Task: estimate the r²SCAN result for a defect pair of Sr replacing Zr and Ta replacing Zr in monoclinic zirconia (defect charge of -1) (remark: such values missed their lab check).
Answer: initial-state O 1s binding-energy shift from the perfect crystal (one atom 1.3 Å from the defect's centre) -0.22 eV, initial-state O 1s binding-energy shift from the perfect crystal (one atom 1.4 Å from the defect's centre) -0.02 eV, initial-state O 1s binding-energy shift from the perfect crystal (one atom 2.4 Å from the defect's centre) 0.28 eV, initial-state O 1s binding-energy shift from the perfect crystal (one atom 2.7 Å from the defect's centre, the lower in value of 2 sorts there) -0.77 eV, initial-state O 1s binding-energy shift from the perfect crystal (one atom 2.7 Å from the defect's centre, the higher in value of 2 sorts there) -0.10 eV and initial-state O 1s binding-energy shift from the perfect crystal (one atom 2.9 Å from the defect's centre) -0.41 eV